Within r2SCAN+rVV10, single-layer AgGaP₂S₆ with the CuInP₂S₆ structure (optimized from a polar starting geometry) (remark: not checked against measurements; it has no polar well) is found to have an out-of-plane distance Δz between the two surface atomic planes of 3.27 Å and an electrostatic potential difference (top vacuum minus bottom vacuum) of 0.000 V.
an α-In2Se3-type monolayer of Ga2SSe2 (Se-Ga-S-Ga-Se from the bottom) (relaxed from a polar start, fourfold metal below and sixfold above) was studied in r2SCAN+rVV10 (remark: not checked against measurements), where its out-of-plane distance Δz between the two surface atomic planes equals 6.09 Å, its height of the middle anion above the metals' mean equals 0.342 Å, its P_2D (out of plane, positive upward) equals -12.34 pC/m and its electrostatic potential difference (top vacuum minus bottom vacuum) equals -1.393 V.